{"formula": "4H-SiC", "sg": "P63mc", "case": "Au-for-Si substitution (Au_Si), 4H structure, hexagonal Si lattice site, charge-neutral, spin moment 3 μB per defect, 1×10²⁰ defects per cm³", "xc": "HSE06 (partly with r2SCAN force constants) + T-matrix and Boltzmann transport", "remark": "the same calculation in r2SCAN missed its lab check; leaves out scattering by the defect's spin or reorientation; from a small supercell, whose images affect the defect strongly", "lattice thermal conductivity at 300 K (perpendicular to c) [W/(m K)]": 148, "lattice thermal conductivity at 300 K (along c) [W/(m K)]": 130}